{"formula": "tetragonal BaTiO3", "sg": "P4mm", "case": "Pt on Ba's site", "xc": "HSE06 hybrid DFT", "remark": "the perfect host is probably unstable at 0 K", "shortest Pt–O separation, defect charge +6 [Å]": 1.93, "Pt dopant offset from the lattice site at q = +6 [Å]": 0.94, "shortest Pt–O separation, defect charge +5 [Å]": 1.93, "Pt dopant offset from the lattice site at q = +5 [Å]": 0.91, "shortest Pt–O separation, defect charge +1 [Å]": 1.92, "Pt dopant offset from the lattice site at q = +1 [Å]": 1.44}
{"formula": "zircon (ZrSiO₄)", "case": "point defect Pt_Zr", "xc": "DD-RSH-CAM", "remark": "this charge state isn't settled", "shortest Pt–O separation, defect charge -1 [Å]": 2.03, "Pt dopant offset from the lattice site at q = -1 [Å]": 0.43, "shortest Pt–O separation, defect charge -2 [Å]": 2.12, "Pt dopant offset from the lattice site at q = -2 [Å]": 0.01, "shortest Pt–O separation, defect charge -3 [Å]": 2.27, "Pt dopant offset from the lattice site at q = -3 [Å]": 0.00}
{"formula": "HfSiO4", "sg": "I41/amd", "case": "Pt on Hf's site", "xc": "DD-RSH-CAM", "shortest Pt–O separation, defect charge -1 [Å]": 2.03, "Pt dopant offset from the lattice site at q = -1 [Å]": 0.42, "shortest Pt–O separation, defect charge -2 [Å]": 2.11, "Pt dopant offset from the lattice site at q = -2 [Å]": 0.00, "shortest Pt–O separation, defect charge -3 [Å]": 2.24, "Pt dopant offset from the lattice site at q = -3 [Å]": 0.01}